Simulation summary

* clean (111) surface of rhodium, Ge atom (in GeH; bonded to H, and to 3 Rh of the surface) of reacted GeH4 (split into GeH (on Rh) and 3 × H (on Rh)), adsorbed at an areal density of 1.01/nm²: r2SCAN+rVV10 (remark: other products may be lower) germanium–hydrogen bond length 1.53 Å, shortest Ge–Rh bond length to the surface 2.36 Å, longest Ge–Rh bond length to the surface 2.37 Å, height above the topmost non-hydrogen atom of the adsorbate-free surface 1.8 Å